First-principles data

La2MnCo17Ge4Si4 (space group Fmmm) was studied in r²SCAN (remark: the magnetic order is undecided), where its maximum local magnetic moment equals 2.99 Bohr magnetons, its magnetic polarization J equals 0.73 T, its absolute DOS spin polarization at E_F equals 24 % and its energy of the lowest non-ferromagnetic order relative to the ferromagnetic state equals 0.0 meV per magnetic atom. Within r²SCAN, SnSr₃OSe₄ (space group Pnma) is found to have an average volume per atom of 27.7 Å3/atom. Within r2SCAN+rVV10, Pd₂NbYSe₅ (space group Pmm2) is found to have a maximum local magnetic moment of 0.53 Bohr magnetons, a magnetic polarization J of 0.00 T, an absolute DOS spin polarization at E_F of 0.00 % and an energy of the lowest non-ferromagnetic order relative to the ferromagnetic state of -16 meV per magnetic atom. Within r2SCAN+U, NiCu₂F₈ (space group C2) is found to have a computed electronic band gap of 0.66 eV.